Calculated properties

| Crystal | Space group | Method | Result |
|---|---|---|---|
| CaLaMgNbO6 | Cm | r2SCAN meta-GGA | C11 254 GPa; C12 85.3 GPa; C13 105 GPa; C22 268 GPa; C23 91.9 GPa; C33 290 GPa |
| barium lanthanum gallium oxide BaLaGa3O7 | Cmm2 | r2SCAN meta-GGA | C11 203 GPa; C12 73.8 GPa; C13 76.2 GPa; C22 169 GPa; C23 61.5 GPa; C33 163 GPa |
| cadmium zinc oxide Cd4ZnO5 | I4 | r2SCAN meta-GGA | C11 228 GPa; C12 122 GPa; C13 114 GPa; C33 174 GPa; C44 55.8 GPa; C66 59.2 GPa |
| K2HAsO4·6H2O | Cc | r2SCAN meta-GGA | C46 1.4 GPa |